Within r2SCAN+SOC, CrB-type ScSi is found to have a density of states within about 0.2 eV of the Fermi energy of 0.485 states/eV per atom and a mean carrier speed at the Fermi energy of 4.608 10⁵ m/s. Within DFT-PBEsol, ZrTaC (P2_1/m) is found to have a density of states within about 0.2 eV of the Fermi energy of 0.760 states/eV per atom, an orientationally averaged unscreened plasma frequency of 3.718 eV and a directionally averaged resistivity–mean free path product of 12.03 10⁻¹⁶ Ω m². Within optB86b-vdW, Ti3NbCu2 (P4/mmm) is found to have a density of states within about 0.2 eV of the Fermi energy of 1.486 states/eV per atom. Within optB88-vdW, Ba3SnN (Pm-3m) is found to have a density of states within about 0.2 eV of the Fermi energy of 1.423 states/eV per atom. Within DFT (LDA), MgNbCu4 (F-43m) is found to have a density of states within about 0.2 eV of the Fermi energy of 0.781 states/eV per atom. Sc2TiO (P6_3/mmc) (on the lattice of Sc2ZrO) was studied in DFT-HSE06, where its density of states within about 0.2 eV of the Fermi energy equals 0.676 states/eV per atom. Within r2SCAN+rVV10, Rh5Cd (P4/mmm) (+1.2% uniaxial strain along [110]) is found to have a density of states within about 0.2 eV of the Fermi energy of 1.258 states/eV per atom, an E_strained − E_unstrained of 1.700 meV per atom and a stress along the uniaxial loading direction (positive for tension) of 3.054 GPa. Zr2VTiSi4 (Pm) was studied in DFT-PBEsol, where its density of states within about 0.2 eV of the Fermi energy equals 0.520 states/eV per atom, its G_Hill equals 96.04 GPa, its Young's modulus E in the Hill approximation equals 239.2 GPa, its Poisson's ratio (Voigt–Reuss–Hill average) equals 0.246, its polycrystalline longitudinal sound velocity equals 7.366 km s⁻¹ and its transverse wave speed c_T in a polycrystalline solid equals 4.278 km s⁻¹. Within SCAN, Mo4V2C3 (P31m) is found to have a density of states within about 0.2 eV of the Fermi energy of 0.470 states/eV per atom. Within r2SCAN+SOC, HfCo2Cu (P4/mmm) (on the lattice of HfRh2Cu) is found to have a density of states within about 0.2 eV of the Fermi energy of 0.487 states/eV per atom, a maximum site-projected spin moment of 0.889 μ_B and a maximum absolute local orbital moment of 0.041 μ_B. Within DFT (LDA), Zr2InZn (P4/mmm) is found to have a density of states within about 0.2 eV of the Fermi energy of 0.805 states/eV per atom and a mean carrier speed at the Fermi energy of 3.055 10⁵ m/s. Within WC, fluorite-type PtSn2 (Fm-3m) is found to have a density of states within about 0.2 eV of the Fermi energy of 0.356 states/eV per atom and a mean carrier speed at the Fermi energy of 8.801 10⁵ m/s. Within DFT (LDA), Ti3Mo3Ge2Si (P-62m) (+2% uniaxial strain along [0001]) is found to have a density of states within about 0.2 eV of the Fermi energy of 0.927 states/eV per atom, an E_strained − E_unstrained of 3.716 meV per atom and a stress along the uniaxial loading direction (positive for tension) of 3.966 GPa. Within r2SCAN+rVV10, LaAgMgGa4 (P4/mmm) is found to have a density of states within about 0.2 eV of the Fermi energy of 0.420 states/eV per atom. Cr2Ge2STe3 (R3m) was studied in optB88-vdW, where its density of states within about 0.2 eV of the Fermi energy equals 0.315 states/eV per atom, its spin polarization near the Fermi level equals 99.52 % and its maximum site-projected spin moment equals 3.654 μ_B. Zn2Pt5Cu (I4/mmm) (on the lattice of Mg2Pt5Cu) was studied in DFT-r2SCAN (remark: doubtful), where its density of states within about 0.2 eV of the Fermi energy equals 0.574 states/eV per atom. Ca2BiSb2 (Immm) (+1.2% biaxial strain in the (100) plane) was studied in PBEsol+D3(BJ), where its density of states within about 0.2 eV of the Fermi energy equals 0.405 states/eV per atom, its E_strained − E_unstrained equals 1.713 meV per atom and its average in-plane stress (σ_xx + σ_yy)/2 (tensile > 0) equals 0.769 GPa. CdSn3Se4 (P4/mmm) was studied in TM, where its density of states within about 0.2 eV of the Fermi energy equals 0.090 states/eV per atom. VMo2S5Se (P3m1) was studied in DFT-PBEsol, where its density of states within about 0.2 eV of the Fermi energy equals 0.228 states/eV per atom, its spin polarization near the Fermi level equals -40.87 % and its maximum site-projected spin moment equals 0.841 μ_B. Within DFT-r2SCAN, Co4Rh (I4/m) (-1% biaxial strain in the (001) plane) is found to have a density of states within about 0.2 eV of the Fermi energy of 0.801 states/eV per atom, a spin polarization near the Fermi level of -65.13 %, a maximum site-projected spin moment of 2.017 μ_B and an E_strained − E_unstrained of 1.777 meV per atom. Within DFT-HSE06, BaMgAu2In2 (P-3m1) is found to have a density of states within about 0.2 eV of the Fermi energy of 0.372 states/eV per atom, a G_Hill of 17.66 GPa, a Young's modulus E in the Hill approximation of 47.70 GPa, a second-order elastic constant C11 of 93.78 GPa, a second-order elastic constant C12 of 68.90 GPa and a second-order elastic constant C13 of 24.14 GPa. Within DFT-r2SCAN, Sr2MgAl (P4mm) (remark: doubtful) is found to have a density of states within about 0.2 eV of the Fermi energy of 0.746 states/eV per atom. Within r2SCAN-L, ZrN (P-62m) (+2.4% biaxial strain in the (0001) plane) is found to have a density of states within about 0.2 eV of the Fermi energy of 0.698 states/eV per atom, an E_strained − E_unstrained of 19.73 meV per atom and an average in-plane stress (σ_xx + σ_yy)/2 (tensile > 0) of 10.13 GPa. Within DFT-r2SCAN, Ti2Ru (I4/mmm) is found to have a density of states within about 0.2 eV of the Fermi energy of 0.971 states/eV per atom, a mean carrier speed at the Fermi energy of 3.149 10⁵ m/s, an orientationally averaged unscreened plasma frequency of 4.534 eV, a Drude plasma frequency for light polarized in the basal plane of 5.127 eV, a Drude plasma frequency for light polarized along c of 3.017 eV and a directionally averaged resistivity–mean free path product of 9.230 10⁻¹⁶ Ω m².